Task: estimate the transition-state theory on optB88-vdW//r2SCAN+rVV10 result for the reaction [CHO2]* + MoCl5 → Cl* + [CHO2]MoCl4 at a full inhibitor layer of HCOOH (bound by HCOOH + OH* → CHO2* + H2O; 4.1 per nm²) on a-SiO2 with a surface OH coverage of 4.1 per nm² (1.45 nm² surface unit cell, gas-phase pressure of 10 Pa) (remark: not checked against measurements; an unconfirmed saddle; one patch of a glass that a learned potential made; the slab has a lower form; with estimated vibrations).
Answer: Arrhenius activation energy of the reaction from the adsorbed state (400 °C) 1.16 eV, log10 of the rate constant of the reaction from the adsorbed state in s⁻¹ (400 °C) 4.5, log10 of the reverse rate constant in s⁻¹ (400 °C) 7.7 and log10 of the reaction probability per collision (400 °C) -5.8

Task: estimate the transition-state theory on rev-vdW-DF2//r2SCAN+rVV10 result for the reaction [C6H5S]* + Mo(CO)6 → [C6H5S]Mo(CO)5* + CO at a full inhibitor layer of benzenethiol (bound by PhSH + NH2* → C6H5S* + NH3; 3.4 per nm²) on a-Si3N4 with 4.3 NH2/nm² and 4.3 NH/nm² (1.16 nm² surface unit cell, gas-phase pressure of 10 Pa) (remark: not checked against measurements; an unconfirmed saddle; its edge-sharing tetrahedra may be unusually reactive; one patch of a glass that a learned potential made; the slab has a lower form; with estimated vibrations).
Answer: Arrhenius activation energy of the reaction from the adsorbed state (250 °C) 2.78 eV, log10 of the rate constant of the reaction from the adsorbed state in s⁻¹ (250 °C) -14.6, log10 of the reverse rate constant in s⁻¹ (250 °C) 6.5 and log10 of the reaction probability per collision (250 °C) -28.5